Compound; System; Functional; Remark; ¹⁷O quadrupolar coupling constant C_Q [MHz]; Asymmetry parameter of the nuclear quadrupole interaction
amorphous gallium-zinc oxide (2:1 Ga:Zn); "O atom (neighbours Ga at 1.82 Å (which has 5 O), Ga at 1.82 Å (4 O), Zn at 1.98 Å (4 O); 2.67 Å from the defect) at interstitial H (charge -1; as H on metal; nearest metals Ga at 1.5 Å, Zn at 2.4 Å, Ga at 2.5 Å, Ga at 2.9 Å and Ga at 3.3 Å)"; DFT (r2SCAN); "such values missed their lab check; a learned potential made the glass; usually not the lowest form at this charge"; 5.35; 0.85